First-principles data

| Crystal | Space group | Case | Theory | Remark | Result |
|---|---|---|---|---|---|
| InPd4Sr | F-43m, cubic | - | PET-OMat-S (machine-learned potential) | - | incompressibility 97 GPa |
| Sr3Sc2O6 | I4/mmm | +2.4% biaxial strain in the (001) plane, other dimensions held | HSE06+BSE | - | lowest direct exciton binding energy 0.729 eV; refractive index n at 589 nm with electron-hole interaction 1.977 |
| C2GeSi5 | Pmm2, orthorhombic | - | PET-OMat-S (machine-learned potential) | - | frequency of the highest optical mode at Γ in the computed cell 794.2 cm⁻¹ |
| CaCo2SbSi | I4mm, tetragonal | +2.4% biaxial (001) strain at constant perpendicular cell length | GGA-PBEsol | without LO-TO splitting | maximum zone-center phonon frequency (no LO-TO splitting) 369 cm⁻¹ |
| O2Se | Fdd2, orthorhombic | - | AFQMC | - | atomization energy per atom 3.332 eV per atom |
| La2MoO6Y | P1, triclinic | - | CHGNet 0.3.0 (machine-learned potential) | not the ground state | incompressibility 98 GPa |
| Ba2CdO3 | P-3m1 | - | GGA-PBEsol | - | average electron effective mass 0.34 mₑ |
| MnSi2 | I4/mcm, tetragonal | - | LDA | doubtful: it includes the strain energy of another functional's geometry | formation enthalpy -0.33 eV per atom |
| KLaO2 | P63/mmc, hexagonal | - | LDA | - | calculated minimum vertical band gap 3.730 eV |
| CuNi2Sr2 | Immm, orthorhombic | - | LDA | - | D(E) averaged from about 0.2 eV below to about 0.2 eV above EF 0.486 states/eV per atom |
| AgAuCs2S4Ti | C222, orthorhombic | - | r²SCAN | - | formation enthalpy -1.16 eV per atom |
| Cd3HgS4 | R3m, rhombohedral | - | GGA-PBEsol | - | mean atomic volume 24.9 Å³ per atom |